DFT results

According to r²SCAN, WInLu$_{5}$O$_{12}$ (P1) has a lowest zone-center optical phonon frequency (negative if imaginary) of 75.13 cm^-1, a mean clamped-ion dielectric constant of 4.423 and a long-wavelength refractive index n$_{∞}$ averaged over polarisation directions of 2.103.
At the PBEsol level, BaLaAg2Sb2 (P-3m1) (remark: without LO-TO splitting) shows a highest phonon wavenumber at q = 0 (without LO–TO splitting) of 165 cm^-1.
According to PBEsol, TlKRb$_{2}$I$_{4}$ (P2/m) has a lowest zone-center optical phonon frequency (negative if imaginary) of 21.19 cm^-1, a mean clamped-ion dielectric constant of 3.461 and a long-wavelength refractive index n$_{∞}$ averaged over polarisation directions of 1.860.
At the r2SCANh level, PbClI (P3m1) shows a calculated minimum direct band gap of 3.560 eV.